First-principles data

[r2SCAN0] MnAl₇Nb₈O₃₁F (space group Pm, No. 6): density = 4.41 g/cm³
[DFT (r2SCAN)] Ba₃Zn₂(BO₃)₃F (100) (space group Pnma, No. 62): ionization potential = 5.0 eV